Task: estimate the vdW-DF-cx result for a (110)-oriented Zr8N2O3 surface [C2/m, monoclinic] (11.0 Å thick).
Answer: vacuum work function 2.55 eV

Q: What does r²SCAN give for aluminum replacing zinc (site 2 of 2) in ordered ZnSn0.5Ge0.5O3 [R3, rhombohedral] (site fraction 1/8)?
A: The substitution energy is -2.60 eV.

Q: What does r²SCAN give for Ga2Se2S3 [Cm] (remark: doubtful)?
A: The harmonic average of the effective mass of holes over crystal directions is 1.001 m_e.

Q: What does BEEF-vdW give for antimony replacing bismuth (9-fold site) in Ba7Bi3O2 [I4/mmm, tetragonal] (site fraction 1/6) (remark: doubtful: it includes the strain energy of another functional's geometry)?
A: The substitution energy is -0.30 eV.

Task: estimate the PBEsol result for a neutral Li interstitial in BeCd3Zn2Te6 [P1] (24-atom cell).
Answer: greatest distance moved by any host atom 0.125 angstrom

Q: What does r²SCAN give for Bi substituting for Ta in C15 TaV2 [Fd-3m] (12.5% Bi)?
A: The cell parameter a is 7.142 angstrom, the average nearest-neighbor distance at the 16-coordinate dopant site is 3.055 angstrom and the volume change per atom is 1.484 %.

Q: What does LDA give for Ni8N [Fm-3m, cubic]?
A: The electronic density of states near the Fermi level (within about 0.2 eV) is 1.411 states/eV per atom, the spin polarization near the Fermi level is -48.84 % and the largest local magnetic moment (spin contribution) is 0.679 Bohr magnetons.

Q: What does SevenNet-0 (machine-learned potential) give for a (001)-oriented chromium(II) bromide surface [P42/mnm, tetragonal] (3.7 Å thick)?
A: The surface energy γ is 0.19 J/m2.

Q: What does r²SCAN+D3(BJ)+SOC give for a (100)-oriented MgPd5Zn2 surface [I4/mmm, tetragonal] (6.1 Å thick)?
A: The calculated energy gap is 0.00 eV.

Q: What does PBEsol give for a (100)-oriented MgLa2Co2 surface [C2/m, monoclinic] (8.7 Å thick)?
A: The surface energy γ is 0.97 J/m2.

Q: What does r²SCAN give for a (110)-oriented MnAu8Cu2 surface [C2/m, monoclinic] (7.7 Å thick) (remark: doubtful: the result may have an error that comes from the set-up or the analysis)?
A: The largest local magnetic moment (spin contribution) is 4.410 Bohr magnetons.

Q: What does HSE06 give for Cd2ZnS2Te [Cm, monoclinic]?
A: The minimum atomic pair distance r_min is 2.343 angstrom.

Q: What does HSE06 give for BeHg3Te4 [Amm2, orthorhombic]?
A: The calculated energy gap is 0.63 eV.

Task: estimate the LDA result for a (100)-oriented PdNiP surface [P4/nmm, tetragonal] (14.3 Å thick).
Answer: electronic density of states near the Fermi level (within about 0.2 eV) 0.477 states/eV per atom

Q: What does rVV10 give for bismuth replacing selenium (site 2 of 3) in hafnium triselenide [P21/m, monoclinic] (site fraction 1/24)?
A: The electronic density of states near the Fermi level (within about 0.4 eV) is 0.230 states/eV per atom.

Q: What does LDA give for a neutral antimony self-interstitial in LaNiSb2 [P4/nmm, tetragonal] (pure-element reservoirs, 32-atom supercell) (remark: doubtful: it includes the strain energy of another functional's geometry)?
A: The formation energy is 1.49 eV.

Q: What does PBEsol give for Ti2V2CN3 [R-3m, rhombohedral]?
A: The electronic density of states near the Fermi level (within about 0.2 eV) is 0.528 states/eV per atom, the shear modulus (VRH average) is 194.7 GPa, the VRH-averaged elastic modulus E is 483.5 GPa, the elastic constant C11 is 559.0 GPa, the elastic constant C12 is 175.2 GPa and the elastic constant C13 is 201.6 GPa.

Q: What does HSE06+D3(BJ) give for Gd substituting for Ta (site 1 of 2) in 4Hb-TaS2 [P63/mmc] (1 in 12)?
A: The electronic density of states near the Fermi level (within about 0.4 eV) is 0.327 states/eV per atom, the spin polarization near the Fermi level is 27.30 %, the total spin moment ms of the cell is 3.426 Bohr magnetons and the largest local magnetic moment (spin contribution) is 7.025 Bohr magnetons.

Q: What does r²SCAN give for a neutral indium vacancy defect (site 3 of 4) in ScIn4AlN6 [C2, monoclinic] (cell size N_atoms = 36)?
A: The avg. 1NN radial relaxation around the defect (+ outward, − inward) is 0.244 angstrom and the greatest distance moved by any host atom is 0.303 angstrom.

Q: What does HSE06 give for the (001) surface of Sr5Ca2 [C2/m] (9.1 Å film)?
A: The electronic density of states near the Fermi level (within about 0.2 eV) is 1.025 states/eV per atom.

Q: What does r²SCAN give for RuRhCo3 [Cm]?
A: The formation energy is 0.10 eV/atom.

Q: What does PBEsol give for Ba2Au4AlGe3 [P-4m2]?
A: The incompressibility is 78 GPa.

Q: What does PBEsol give for CoRh15Al16 [Fm-3m]?
A: The electronic density of states near the Fermi level (within about 0.4 eV) is 0.341 states/eV per atom.

Task: estimate the HSE06 result for Sc substituting for Ti (site 2 of 2) in Sr2Ti3O8 [C2/m] (1 in 6).
Answer: calculated maximum bandgap in the neighbourhood of the Fermi energy 3.737 eV, calculated energy separation between the highest filled and lowest empty states 0.000 eV, total spin moment ms of the cell 1 Bohr magnetons and largest local magnetic moment (spin contribution) 0.234 Bohr magnetons